Simulation summary

Calculations on Ge$_3$TeSe$_2$ [P3m1] with r2SCAN+rVV10 yield a volume of 24.3 Å³ per atom.

With r2SCAN, we obtain for Fe$_3$B$_2$ [P4/mbm] a shear modulus of elasticity of 159 GPa and a Young modulus of 389 GPa.

Calculations on Sn$_2$Ca$_6$NF [Fm$\bar{3}$m] with r2SCAN yield a shear modulus of elasticity of 43 GPa and a Young modulus of 100 GPa.

Calculations on InZnAgS$_3$ [Cm] with perturbation theory (r2SCAN) yield an ε$_{inf}$ specified in the AMSET settings of 6.3.